Simulation summary

Formula  Space group  Functional  Result
CuPd₂Ba₂  C2/c, #15  DFT-r2SCAN  bare Drude plasma energy 2.47 eV; lowest of the three principal unscreened plasma energies 2.03 eV; ħω of the lowest plasmon 7.17 eV; absorptance averaged over the solar spectrum in the opaque limit 51 %; luminous transmittance of a 10 nm thick film 36 %; bandwidth of hyperbolic dispersion 0.00 eV
Rb2Cu2PuS4  C2/m  DFT-r2SCAN  net magnetization 0.00 μB/atom
Cu7PSe6  P213  DFT-r2SCAN  electron density-of-states effective mass 0.41 m_e; CB effective density of states at 300 K 6.7e+18 per cm³; energy offset of the second conduction band from the first 0.86 eV; hole effective mass 2.3 m_e; density-of-states mass md* for holes 4.2 m_e; VB effective density of states at 300 K 2.2e+20 per cm³
Cs₈Sb₂Te  Immm, #71  r²SCAN+rVV10  conduction-band effective mass 0.34 m_e